First-principles data

PBEsol run on ordered LaBr2I0.5Cl0.5 (space group Amm2), under 2 GPa pressure (remark: without LO-TO splitting) finished: top zone-centre optical mode = 205 cm^-1
PBEsol run on NiRhAl4 (space group I422) (remark: without LO-TO splitting) finished: top zone-centre optical mode = 379 cm^-1
PBEsol run on AgLiSO4 (space group I-4) (remark: without LO-TO splitting) finished: top zone-centre optical mode = 1042 cm^-1
PBEsol run on Ta2Ti2CrVC6 (space group C2) (remark: doubtful: it relaxed to a cell whose proportions differ from the given one's by over 8%) finished: mean atomic volume = 9.9 Å^3/atom
r2SCAN run on ordered CuGaSe1.5S0.5 (space group C2), under 4 GPa pressure (remark: without LO-TO splitting) finished: top zone-centre optical mode = 354 cm^-1
HSE06 run on In3Zn3AsP2Te3 (space group Cm) finished: mean atomic volume = 27.8 Å^3/atom
MACE-MPA-0 (machine-learned potential) run on HfNbF6 (space group Fm-3m) (remark: without LO-TO splitting) finished: top zone-centre optical mode = 478 cm^-1
r2SCAN+D3(BJ) run on ordered In0.25Ga0.5Al0.25As (space group Pmm2), +1.6% biaxial strain in (001), no Poisson relaxation finished: total energy per atom referenced to zero strain = 5.897 meV per atom, mean in-plane stress σ∥ (positive = tensile) = 2.399 GPa
PBEsol run on Tl2HgCl2 (space group I4/mmm) finished: mean atomic volume = 34.4 Å^3/atom
TM run on ordered In0.4Al0.6P (space group I-4m2), lattice parameters set to In2Al3As5 values finished: computed VBM–CBM gap = 1.54 eV
r2SCAN run on Bi2SnPbK2 (space group P3m1) finished: formation energy from the elements = -0.36 eV per atom
vdW-DF2 run on SrB2SiO6 (space group R-3) (remark: doubtful: it includes the strain energy of another functional's geometry) finished: formation energy from the elements = -2.87 eV per atom
HSE06 run on ordered Mg0.8Zn0.2O (space group R-3m), +1.6% biaxial strain in (0001), no Poisson relaxation finished: computed smallest valence-to-conduction band gap at the same k-point = 5.092 eV
r2SCAN run on V3N (space group P6322) (remark: without LO-TO splitting) finished: top zone-centre optical mode = 682 cm^-1
SevenNet-0 (machine-learned potential) run on Ni2W (space group Immm), -1% equibiaxial strain in (001) finished: total energy per atom referenced to zero strain = 2.993 meV per atom, mean in-plane stress σ∥ (positive = tensile) = -3.804 GPa
PBEsol run on In2Mg6Sr (space group P4/mmm) finished: wavenumber of the lowest-lying optical phonon at the Brillouin zone centre (negative if imaginary) = 61.32 cm^-1